Computed values

* C11b MoSi2(110) / one sheet of graphene / C11b MoSi2(110) junction, ordered from the bottom up, 4:13:4 surface-cell coincidence, maximum strain 1.1%, close-packed rows of each crystal rotated from the preceding one's by 16° then 16°, zigzag rows for the 2D layer: r2SCAN+rVV10 (remark: an idealized interface) net charge per unit area of the bottom MoSi$_2$ from Bader analysis 0.5 e/nm², net Bader charge per area of the graphene -1.1 e/nm², net Bader charge per area of the upper MoSi$_2$ 0.5 e/nm²